Calculated properties

* ScOs2 intermetallic (P63/mmc), (10-10) surface, 4.5 Å thick film: PET-OMat-S (machine-learned potential) surface energy 2.41 J/m2
* In6Se5S (Cm): PBE+D3(BJ) mean electron mass 0.08 m_e
* wurtzite AlAs (P63mc), (10-10) surface, 13.9 Å thick film: WC (remark: doubtful: it includes the strain energy of another functional's geometry) surface energy 0.71 J/m2
* Li3PSeS3 (Cm), Cl substituting for Se, 1 in 8: r2SCAN net spin moment of the cell 1 μB, largest spin moment on one atom 0.228 μB